Simulation summary

Task: estimate the PBE0-D3(BJ)/SMD//B3LYP-D4 result for oxalic acid cleavage of the Ge-O bond in Ge(OH)$_{3}$-OGe(OH)$_{3}$, a cluster model of GeO$_{2}$, in aqueous solution (3 further explicit waters, etchant at 1 mol/L, associative path) (remark: this method missed its lab check; the vibrations don't confirm a saddle).
Answer: Gibbs energy ΔG of transition state 6 (germanium–oxygen bond cleavage) at 25 °C referenced to the reactants at infinite separation 31.8 kJ/mol